Computed values

DFT-r2SCAN gives Ir2Mg5La [Immm, no. 71] a calculated band gap of 0.0 eV.

DFT-r2SCAN gives ZnBi4O9 [P2/c, no. 13] an electronic permittivity by r2SCAN of 6.11.

r2SCAN+rVV10 predicts that a (310) slab of B2 AlSc has a work function of 3.7 eV.

HSE06+D3 gives mercurous nitrate [P21, no. 4] a calculated least direct gap of 4.45 eV, a density of 5.61 g/cm³ and an energy above competing phases of 6 meV/atom.